DFT results

Compound	Space group	Case	Method	Remark	Formation energy [eV/atom]
Ga5Sb3Bi2	R3m, #160	-	PET-OMat-S (machine-learned potential)	-	-0.06
ordered PbS0.5Se0.5	R-3m, #166	-	PET-MAD-S 1.6 (machine-learned potential)	-	-0.69
vanadium pentasulfide	Cmmm, #65	started as Cmmm	GGA-PBEsol	doubtful: it includes the strain energy of another functional's geometry	-0.45
LaBiAl2O6	P4/mmm	-	SevenNet-0 (machine-learned potential)	-	-2.69
Pb3Sn2S4Se	Cm, #8	-	GGA-PBE	-	-0.49
NbWMoSi6	Imm2, #44	-	GGA-PBE	-	-0.43
cubic Ba2BiTaO6	Fm-3m	-	GGA-PBEsol	doubtful: it includes the strain energy of another functional's geometry	-2.56
Al5GaN6	P31m, #157	-	r²SCAN	-	-1.47
L12 Ni3Fe	Pm-3m, #221	-	SevenNet-l3i5 (machine-learned potential)	-	-0.09
ZrNbB4	P6/mmm	-	WC	-	-0.97
NbW3Se8	Pm, #6	-	PET-OMAD-S (machine-learned potential)	doubtful: it includes the strain energy of another functional's geometry	-0.55
Mg5ZnO6	Amm2, #38	-	r²SCAN	-	-2.69
tungsten triselenide	P6/mmm, #191	-	GGA-PBEsol	-	0.21
LiVS3	R3c	-	PET-MAD-S 1.6 (machine-learned potential)	-	-0.94
Mg2ZrGeO6	R3	-	revTPSS	doubtful: it includes the strain energy of another functional's geometry	-2.65
HgZnTe2	R-3m	-	PET-OMat-S (machine-learned potential)	-	-0.09